Simulation summary

crystal, space group, case, method, remark, result
ordered In0.6Al0.4P(100) surface, "C2/m, monoclinic", film thickness 16.2 Å, PBEsol, -, E_vac − EF 4.8 eV
Sc1 Se2 Tl1, "R-3m, rhombohedral", -, PBEsol, -, electron effective mass m* 0.74 m_e
Mo1 Ta3 W2, "Pm, monoclinic", "neutral tungsten monovacancy (8-fold site), calculated in a cell of 36 atoms", MS0, -, "near-Fermi-level density of states (DOS, window half-width ≈ 0.4 eV) 0.795 states/eV per atom"
As5 In6 P1, "P31m, trigonal", -, LDA, doubtful: it includes the strain energy of another functional's geometry, heat of formation -0.2 eV atom⁻¹
Sc1 Se3 Si1, "R-3, rhombohedral", "freestanding sheet, 2 monolayers", HSE06+D3(BJ), -, conduction band minimum below the vacuum level 4.6 eV
P1 S1 Y1 Zn1, "R-3m, rhombohedral", "freestanding sheet, layer number N = 1", HSE06+D3, -, average nearest-neighbour interatomic distance 2.517 Å; thickness t measured between outermost atomic centres 9.467 Å; lattice parameter a 4.009 Å
As1 Ti3, "I-4, tetragonal", "substitutional vanadium impurity at the titanium site (next to 2 As and 10 Ti), substituted fraction x = 1/24", PBEsol, -, substitution energy E_sub 0.5 eV
Co2Ni3Si10, I4/mmm, -, PBEsol, -, "near-Fermi-level density of states (DOS, window half-width ≈ 0.4 eV) 0.179 states/eV per atom"